Formula; Symmetry; Functional; Remark; Electron effective mass [m_e]
KSbS; P21/m; DFT (PBEsol); doubtful; 0.20
RbCrS2; R3m; revTPSS; -; 0.56
Na2ZnSnSe2S2; C2; DFT (r2SCAN); -; 0.24
RbMgSbBr6; P312; r2SCAN-L; doubtful; 1.29
Li2YLuSeS3; Pm; DFT (LDA); doubtful; 0.44
Hf2GeSiO8; C2/m; AM05; -; 0.42
La3LuN2Se2F2; Cm; DFT (PBEsol); -; 0.58
LuInW2O8; P-3m1; DFT (PBEsol); doubtful; 1.24